Relaxed structures from a DFT study of a free-standing (0001) film of 7 cation layers cut from wurtzite (P63mc) ZnO; 2×2 cell, with 2 × (OH⁻ added on the positive face and H⁺ added on the negative face), doped with 1 In for Zn and 1 N for O per 36 Å² cell

They can include metastable forms, forms that only their symmetry keeps from distorting, and reference structures, such as a clean host or a free molecule. Many lattices were held, and may come from another functional. Learned potentials proposed many of the starting structures, and made any amorphous part.

A film (4 H, 1 In, 1 N, 29 O and 27 Zn atoms), relaxed in r2SCAN+rVV10:
62
Lattice="6.4613 0 0 3.2307 5.5957 0 0 0 33.6" pbc="T T F"
H 6.515 1.93 6.99
H 4.901 4.723 6.991
O 3.279 1.924 7.934
O 8.124 4.721 7.941
O 6.498 1.918 7.953
O 4.883 4.715 7.955
Zn 4.776 0.924 8.54
Zn 3.162 3.72 8.542
Zn 1.756 1.046 8.606
Zn 6.601 3.842 8.611
O 1.627 0.969 10.542
O 4.876 0.981 10.536
O 3.262 3.776 10.538
O 6.473 3.765 10.548
Zn 3.264 1.912 11.176
Zn 6.473 1.898 11.205
Zn 4.857 4.7 11.203
Zn 8.111 4.713 11.171
O 3.25 1.904 13.145
O 8.099 4.707 13.14
O 6.487 1.904 13.163
O 4.87 4.711 13.161
Zn 1.642 0.978 13.814
Zn 4.864 0.973 13.795
Zn 3.25 3.77 13.783
Zn 6.488 3.774 13.788
O 3.254 3.775 15.745
O 6.486 3.775 15.749
O 1.639 0.98 15.78
O 4.865 0.978 15.76
Zn 3.259 1.922 16.412
Zn 6.476 1.917 16.405
Zn 4.869 4.696 16.395
Zn 8.101 4.703 16.392
O 3.26 1.938 18.378
O 6.466 1.93 18.372
O 4.876 4.688 18.358
O 8.106 4.699 18.351
Zn 1.634 0.971 18.936
Zn 4.862 0.958 18.999
Zn 6.5 3.796 19.043
Zn 3.252 3.806 19.053
O 1.618 0.952 20.881
O 4.838 0.917 20.958
O 3.251 3.833 21.03
O 6.523 3.807 21.017
Zn 3.22 1.908 21.487
Zn 6.469 1.893 21.488
Zn 4.902 4.742 21.652
Zn 8.106 4.717 21.803
O 6.417 1.783 23.402
O 3.121 1.888 23.401
O 4.963 4.781 23.633
O 8.133 4.707 23.892
Zn 1.589 1.017 24.237
Zn 4.737 1.109 24.228
Zn 3.4 3.662 24.265
In 6.438 3.516 24.636
O 4.674 2.71 25.471
N 1.314 2.185 25.855
H 2.191 2.483 26.282
H 7.19 1.838 26.61

A film (4 H, 1 In, 1 N, 29 O and 27 Zn atoms), relaxed in r2SCAN+rVV10:
62
Lattice="6.4613 0 0 3.2307 5.5957 0 0 0 33.6" pbc="T T F"
H 6.485 1.867 7.01
H 4.87 4.662 7.011
O 3.249 1.862 7.957
O 6.468 1.856 7.974
O 4.853 4.653 7.974
O 8.094 4.658 7.958
Zn 4.746 0.86 8.56
Zn 1.726 0.982 8.628
Zn 3.131 3.658 8.562
Zn 6.571 3.78 8.631
O 1.597 0.914 10.564
O 4.845 0.923 10.557
O 3.23 3.722 10.559
O 6.443 3.712 10.567
Zn 6.441 1.844 11.22
Zn 3.234 1.859 11.198
Zn 4.826 4.644 11.222
Zn 8.081 4.658 11.199
O 3.223 1.855 13.166
O 6.456 1.856 13.179
O 4.841 4.658 13.181
O 8.069 4.654 13.168
Zn 1.612 0.929 13.826
Zn 4.837 0.924 13.815
Zn 3.223 3.719 13.811
Zn 6.457 3.722 13.818
O 1.609 0.932 15.792
O 4.838 0.928 15.78
O 3.227 3.722 15.774
O 6.455 3.72 15.782
Zn 3.229 1.863 16.435
Zn 6.448 1.859 16.438
Zn 4.839 4.656 16.418
Zn 8.074 4.656 16.411
O 3.233 1.868 18.401
O 6.436 1.856 18.407
O 8.076 4.647 18.37
O 4.84 4.656 18.381
Zn 1.612 0.925 19.004
Zn 3.224 3.739 19.049
Zn 6.461 3.738 19.027
Zn 4.826 0.894 19.054
O 1.611 0.938 20.968
O 4.808 0.852 21.023
O 6.467 3.75 20.988
O 3.236 3.758 21.012
Zn 6.429 1.864 21.503
Zn 3.215 1.885 21.589
Zn 4.861 4.681 21.659
Zn 8.071 4.571 21.833
O 6.365 1.84 23.46
O 3.237 1.915 23.57
O 4.913 4.784 23.621
Zn 4.772 0.837 23.871
N 8.131 4.568 23.857
Zn 1.586 1.032 24.18
Zn 3.33 3.749 24.375
In 6.46 3.596 24.622
O 1.281 2.159 25.807
O 4.703 3.419 25.832
H 4.585 2.711 26.47
H 7.381 1.734 26.59

A film (4 H, 1 In, 1 N, 29 O and 27 Zn atoms), relaxed in r2SCAN+rVV10:
62
Lattice="6.4613 0 0 3.2307 5.5957 0 0 0 33.5" pbc="T T F"
H 6.493 1.898 7.002
H 4.875 4.693 7.004
O 3.253 1.892 7.95
O 6.474 1.886 7.965
O 4.858 4.683 7.968
O 8.099 4.689 7.951
Zn 4.751 0.891 8.551
Zn 1.73 1.013 8.621
Zn 3.136 3.689 8.555
Zn 6.576 3.81 8.623
O 4.852 0.947 10.547
O 1.603 0.936 10.558
O 3.236 3.744 10.552
O 6.45 3.733 10.559
Zn 3.241 1.88 11.189
Zn 6.447 1.866 11.217
Zn 4.834 4.665 11.216
Zn 8.087 4.682 11.188
O 3.23 1.87 13.159
O 6.46 1.871 13.176
O 4.847 4.673 13.175
O 8.073 4.675 13.158
Zn 1.618 0.944 13.817
Zn 4.841 0.939 13.82
Zn 3.225 3.735 13.798
Zn 6.465 3.739 13.81
O 1.616 0.947 15.781
O 4.844 0.944 15.788
O 3.224 3.74 15.761
O 6.462 3.738 15.773
Zn 3.227 1.885 16.428
Zn 6.463 1.879 16.429
Zn 4.841 4.668 16.398
Zn 8.076 4.666 16.42
O 3.225 1.899 18.395
O 6.468 1.888 18.398
O 4.836 4.666 18.357
O 8.074 4.662 18.384
Zn 1.623 0.92 19.015
Zn 4.841 0.937 18.985
Zn 6.442 3.765 19.041
Zn 3.237 3.766 19.069
O 4.843 0.924 20.946
O 1.639 0.881 20.974
O 3.236 3.787 21.039
O 6.421 3.775 21.008
Zn 3.234 1.882 21.542
Zn 6.48 1.869 21.476
Zn 8.045 4.682 21.647
Zn 4.845 4.675 21.872
O 6.519 1.803 23.412
O 3.273 1.887 23.494
O 8.005 4.71 23.653
N 4.789 4.689 23.914
Zn 4.877 0.982 24.147
Zn 1.683 0.98 24.152
Zn 3.159 3.715 24.214
In 6.401 3.547 24.558
O 1.721 2.734 25.554
O 5.292 2.031 25.818
H 4.505 2.323 26.29
H 1.609 2.584 26.498

A film (4 H, 1 In, 1 N, 29 O and 27 Zn atoms), relaxed in r2SCAN+rVV10:
62
Lattice="6.4613 0 0 3.2307 5.5957 0 0 0 33.6" pbc="T T F"
H 6.492 1.895 7.018
H 4.888 4.697 7.011
O 3.235 1.878 7.961
O 6.463 1.878 7.981
O 4.849 4.676 7.974
O 8.079 4.679 7.963
Zn 3.125 3.682 8.544
Zn 4.74 0.885 8.559
Zn 1.715 1.001 8.644
Zn 6.56 3.8 8.647
O 3.239 3.746 10.539
O 1.596 0.93 10.58
O 4.852 0.948 10.554
O 6.44 3.73 10.583
Zn 3.24 1.887 11.184
Zn 6.441 1.862 11.245
Zn 4.819 4.659 11.239
Zn 8.091 4.678 11.182
O 3.225 1.891 13.144
O 8.09 4.665 13.142
O 6.471 1.879 13.207
O 4.836 4.67 13.21
Zn 1.643 0.949 13.801
Zn 6.48 3.763 13.784
Zn 4.819 0.931 13.855
Zn 3.213 3.73 13.857
O 1.665 0.924 15.808
N 4.755 0.893 15.786
O 3.218 3.728 15.837
O 6.47 3.795 15.786
Zn 4.83 4.658 16.45
Zn 3.276 1.867 16.503
In 6.404 1.851 16.476
Zn 8.092 4.713 16.477
O 4.846 4.647 18.435
O 3.216 1.886 18.512
O 8.073 4.629 18.477
O 6.472 1.886 18.584
Zn 1.645 0.888 19.136
Zn 4.81 0.889 19.11
Zn 3.232 3.754 19.155
Zn 6.457 3.792 19.195
O 1.617 0.872 21.085
O 4.841 0.876 21.067
O 3.234 3.776 21.137
O 6.456 3.776 21.157
Zn 3.232 1.867 21.612
Zn 6.457 1.858 21.603
Zn 4.839 4.656 21.901
Zn 8.081 4.66 21.884
O 3.23 1.835 23.54
O 6.459 1.834 23.535
O 4.845 4.685 23.91
O 8.078 4.685 23.897
Zn 1.614 1.013 24.233
Zn 4.846 1.009 24.236
Zn 3.23 3.561 24.513
Zn 6.462 3.561 24.505
O 1.612 2.581 25.635
O 4.845 2.57 25.638
H 1.607 2.448 26.587
H 4.846 2.436 26.589

A film (4 H, 1 In, 1 N, 29 O and 27 Zn atoms), relaxed in r2SCAN+rVV10:
62
Lattice="6.4613 0 0 3.2307 5.5957 0 0 0 33.6" pbc="T T F"
H 6.509 1.894 6.992
H 4.91 4.698 6.987
O 3.267 1.881 7.929
O 8.108 4.684 7.93
O 6.488 1.88 7.956
O 4.876 4.679 7.95
Zn 4.766 0.886 8.537
Zn 3.15 3.683 8.517
Zn 1.745 1.008 8.611
Zn 6.591 3.804 8.614
O 1.618 0.934 10.548
O 4.869 0.943 10.535
O 3.254 3.74 10.513
O 6.466 3.728 10.551
Zn 3.258 1.886 11.166
Zn 6.463 1.862 11.211
Zn 4.84 4.659 11.195
Zn 8.112 4.673 11.166
O 3.246 1.881 13.134
O 8.105 4.661 13.134
O 6.477 1.867 13.179
O 4.848 4.661 13.152
Zn 1.651 0.93 13.777
Zn 4.842 0.926 13.774
Zn 3.241 3.73 13.842
Zn 6.48 3.755 13.766
O 1.682 0.905 15.742
O 4.811 0.904 15.74
O 6.478 3.793 15.727
O 3.245 3.724 15.803
Zn 3.247 1.868 16.54
Zn 4.858 4.657 16.517
Zn 8.097 4.657 16.521
In 6.477 1.876 16.592
O 4.872 4.637 18.441
O 8.086 4.637 18.445
O 3.249 1.853 18.469
N 6.479 1.865 18.619
Zn 1.617 0.902 19.162
Zn 4.881 0.901 19.164
Zn 3.249 3.735 19.162
Zn 6.478 3.719 19.224
O 1.652 0.838 21.117
O 4.85 0.839 21.119
O 3.251 3.746 21.132
O 6.482 3.76 21.194
Zn 3.251 1.842 21.644
Zn 6.482 1.831 21.615
Zn 4.86 4.626 21.924
Zn 8.103 4.627 21.923
O 3.251 1.821 23.57
O 6.482 1.814 23.551
O 4.862 4.662 23.933
O 8.103 4.662 23.933
Zn 1.633 0.99 24.254
Zn 4.869 0.99 24.253
Zn 6.483 3.538 24.528
Zn 3.252 3.539 24.554
O 1.631 2.553 25.662
O 4.871 2.552 25.662
H 1.619 2.415 26.613
H 4.88 2.414 26.613

A film (4 H, 1 In, 1 N, 29 O and 27 Zn atoms), relaxed in r2SCAN+rVV10:
62
Lattice="6.4613 0 0 3.2307 5.5957 0 0 0 33.6" pbc="T T F"
H 6.52 1.885 6.98
H 4.886 4.669 6.988
O 3.254 1.867 7.925
O 6.483 1.862 7.943
O 8.103 4.656 7.927
O 4.865 4.658 7.952
Zn 4.758 0.865 8.508
Zn 3.143 3.663 8.535
Zn 1.737 0.986 8.608
Zn 6.582 3.783 8.612
O 1.612 0.917 10.545
O 4.861 0.929 10.503
O 3.246 3.727 10.533
O 6.455 3.716 10.548
Zn 6.446 1.843 11.191
Zn 3.26 1.859 11.16
Zn 4.839 4.65 11.207
Zn 8.096 4.672 11.16
O 3.251 1.845 13.128
O 6.454 1.846 13.147
O 8.083 4.676 13.128
O 4.853 4.656 13.176
Zn 1.626 0.948 13.77
Zn 3.215 3.708 13.753
Zn 6.491 3.713 13.759
Zn 4.848 0.925 13.857
O 1.621 0.99 15.734
O 3.176 3.687 15.715
O 6.526 3.688 15.719
O 4.85 0.932 15.818
Zn 3.232 1.864 16.54
Zn 6.469 1.863 16.539
Zn 8.083 4.653 16.516
In 4.85 4.645 16.552
O 8.08 4.643 18.44
O 3.224 1.888 18.469
O 6.474 1.888 18.467
N 4.849 4.652 18.571
Zn 4.849 0.918 19.098
Zn 1.619 0.896 19.157
Zn 3.25 3.772 19.213
Zn 6.448 3.772 19.212
O 1.617 0.913 21.115
O 4.848 0.89 21.052
O 3.216 3.778 21.186
O 6.479 3.777 21.186
Zn 3.243 1.87 21.641
Zn 6.453 1.87 21.641
Zn 4.848 4.673 21.887
Zn 8.078 4.682 21.917
O 3.24 1.832 23.568
O 6.455 1.832 23.568
O 4.847 4.687 23.91
O 8.078 4.695 23.927
Zn 1.617 1.013 24.25
Zn 4.848 1.015 24.287
Zn 3.233 3.568 24.523
Zn 6.461 3.568 24.523
O 1.618 2.582 25.652
O 4.848 2.589 25.667
H 1.619 2.45 26.604
H 4.85 2.467 26.62

A film (4 H, 1 In, 1 N, 29 O and 27 Zn atoms), relaxed in r2SCAN+rVV10:
62
Lattice="6.4613 0 0 3.2307 5.5957 0 0 0 33.7" pbc="T T F"
H 6.649 1.97 7.012
H 4.864 4.664 7.268
N 6.549 1.91 8.021
O 3.165 1.897 8.15
O 8.075 4.582 8.155
O 4.854 4.661 8.232
In 4.854 0.932 8.621
Zn 1.606 1.028 8.808
Zn 3.157 3.682 8.795
Zn 6.544 3.664 8.813
O 1.623 0.928 10.783
O 4.868 0.941 10.772
O 3.249 3.736 10.785
O 6.465 3.73 10.788
Zn 3.236 1.871 11.421
Zn 4.855 4.665 11.43
Zn 8.089 4.659 11.42
Zn 6.484 1.87 11.45
O 3.241 1.863 13.387
O 6.471 1.864 13.405
O 4.856 4.67 13.397
O 8.085 4.671 13.385
Zn 1.629 0.935 14.049
Zn 4.852 0.935 14.048
Zn 3.238 3.731 14.021
Zn 6.471 3.735 14.029
O 1.624 0.94 16.014
O 4.853 0.939 16.012
O 3.238 3.731 15.984
O 6.47 3.732 15.99
Zn 4.853 4.659 16.629
Zn 8.086 4.659 16.631
Zn 3.239 1.879 16.658
Zn 6.469 1.877 16.655
O 3.24 1.886 18.624
O 6.47 1.885 18.623
O 4.856 4.649 18.59
O 8.087 4.649 18.591
Zn 1.624 0.914 19.216
Zn 4.855 0.914 19.217
Zn 3.241 3.759 19.285
Zn 6.472 3.758 19.283
O 1.623 0.88 21.173
O 4.853 0.88 21.174
O 3.238 3.775 21.254
O 6.469 3.775 21.253
Zn 3.238 1.861 21.712
Zn 6.469 1.861 21.712
Zn 4.854 4.664 21.991
Zn 8.084 4.663 21.991
O 3.237 1.832 23.641
O 6.468 1.833 23.64
O 4.851 4.685 24.003
O 8.081 4.685 24.003
Zn 1.621 1.01 24.338
Zn 4.852 1.01 24.338
Zn 3.235 3.562 24.607
Zn 6.465 3.562 24.607
O 1.623 2.577 25.737
O 4.854 2.577 25.737
H 1.628 2.444 26.688
H 4.859 2.444 26.688
